Simulation summary

| Crystal | Space group | Method | Remark | Result |
|---|---|---|---|---|
| K2HgS2 | Pbcm | r2SCAN+rVV10 | - | per-atom electron population of the occupied K(3p) states 6.0; band center ε_3p − E_VBM of occupied K states -13.02 eV; per-atom electron population of the occupied Hg(5d) states 9.9; band center ε_5d − E_VBM of occupied Hg states -6.40 eV; per-atom electron population of the occupied S(3p) states 5.2; band center ε_3p − E_VBM of occupied S states -1.15 eV |
| La2Cu4AgGa3 | P-4m2 | r²SCAN | - | spectral width of the hyperbolic regime 0.00 eV; mean imaginary dielectric constant ε₂ due to interband transitions at wavelengths of 800 to 2500 nm 41 |
| TmIrGe | Pnma | r²SCAN | - | real dielectric function ε1(633 nm) 6.2; ε2 at 633 nm 14 |
| Ni3IrB2 | C2/m | r²SCAN | - | real dielectric function ε1(633 nm) -3.2; ε2 at 633 nm 18 |
| Y2CuSi3 | P6/mmm | r²SCAN | - | reflectance dip wavelength 410 nm; reflectance at the dip 41 % |
| Ni3In7 | Im-3m | r²SCAN | metallic, and in good metals electrons carry most of the heat | B/G ratio 1.84; longitudinal acoustic velocity 4.25 km/s; speed of sound (transverse waves) 2.39 km/s; mean sound speed 2.65 km/s; θD 294 K; minimum lattice thermal conductivity κ_min 0.70 W/m·K |
| KZrVO5 | C2/c | r²SCAN | - | mh* along c 0.29 m_0; hole effective mass along b 26 m_0; effective mass of holes normal to the (100) plane 44 m_0 |
| Ca2In | P63/mmc | r²SCAN | - | shortest Ca–In distance 3.20 Å; Ca–Ca nearest-neighbor distance 3.57 Å |
| RbScSn2F8 | P-1 | r²SCAN | - | conduction-band effective mass at 6° from the normal to the (001) plane 0.39 m_0; electron mass 13° off the [110] direction 1.6 m_0; electron mass 17° off the [1−10] direction 1.8 m_0 |
| SrCoIn4 | Pmma | r²SCAN | - | total magnetic moment per atom 0.00 Bohr magnetons per atom |
| Ni5GeTe2 | I4/mmm | r2SCAN+rVV10 | - | per-atom electron population of the occupied Te(5s) states 1.9; DOS-weighted average of E − EF over occupied Te 5s states -12.06 eV; per-atom electron population of the occupied Te(5p) states 4.3; DOS-weighted average of E − EF over occupied Te 5p states -3.91 eV |
| Cs2Rb2RhO4 | C2/m | r²SCAN | - | ⟨V_Bader⟩(Cs) 34.0 Å3; ⟨V_Bader⟩(Rb) 25.5 Å3; ⟨V_Bader⟩(Rh) 17.2 Å3; ⟨V_Bader⟩(O) 16.7 Å3 |
| LaPt4Au | F-43m | r²SCAN | - | unscreened Drude plasma frequency ħω_p 4.93 eV; position of the lowest plasmon resonance 10.84 eV; fraction of incident sunlight absorbed by an opaque specimen 42 %; VLT (10 nm film) 22 %; mean imaginary dielectric constant ε₂ due to interband transitions at wavelengths of 800 to 2500 nm 30 |
| SrAg5Sn2 | Immm | r²SCAN | - | volume 23.0 Å3/atom |
| C9H8ClCoN3O3 | Cc | r2SCAN+rVV10 | - | 46 component of the elastic stiffness tensor in Voigt notation 7.6 GPa |
| ordered Cs0.8Rb0.2Br | Immm | r2SCAN+rVV10 | - | energy separation between the two highest valence bands 0.00 eV |
| Tm3AuO6 | P-1 | r²SCAN | - | E_f -3.10 eV/atom |
| LiCoGe | P4/nmm | r²SCAN | - | E_f -0.23 eV/atom |
| Mg2Ag4Ga | P1 | r²SCAN | - | ⟨V_Bader⟩(Mg) 6.8 Å3; ⟨V_Bader⟩(Ag) 23.1 Å3; ⟨V_Bader⟩(Ga) 18.6 Å3 |
| LaIr12B6 | R-3m | r²SCAN | - | unscreened Drude plasma frequency ħω_p 2.69 eV; minimum unscreened plasma energy over polarizations 2.64 eV; fraction of incident sunlight absorbed by an opaque specimen 42 %; VLT (10 nm film) 17 %; spectral width of the hyperbolic regime 0.00 eV; mean imaginary dielectric constant ε₂ due to interband transitions at wavelengths of 800 to 2500 nm 37 |
| Mg2Pd3Si | R-3m | r²SCAN | - | E_f -0.69 eV/atom |
| Cs2AuI6Br | I4/mmm | r2SCAN+rVV10 | - | principal component of the electric field gradient at the cesium site 0.028 ×10²¹ V/m²; Cs-site field-gradient asymmetry parameter 0.00; size of the Cs NMR quadrupolar coupling CQ 0.0024 MHz; highest pure quadrupole resonance frequency of cesium 0.0005 MHz; principal component of the electric field gradient at the bromine site 76.0 ×10²¹ V/m²; Br-site field-gradient asymmetry parameter 0.00 |
| Ta6ReTc | I4/mmm | r²SCAN | - | unscreened Drude plasma frequency ħω_p 6.58 eV; minimum unscreened plasma energy over polarizations 5.64 eV; position of the lowest plasmon resonance 23.38 eV; −ε1/ε2 at 633 nm 0.09; fraction of incident sunlight absorbed by an opaque specimen 39 %; VLT (10 nm film) 23 % |
| Rb3Cu2HgCl9 | P-3m1 | r2SCAN+rVV10 | - | magnitude of ms(Cu) with SOC 0.40 μB |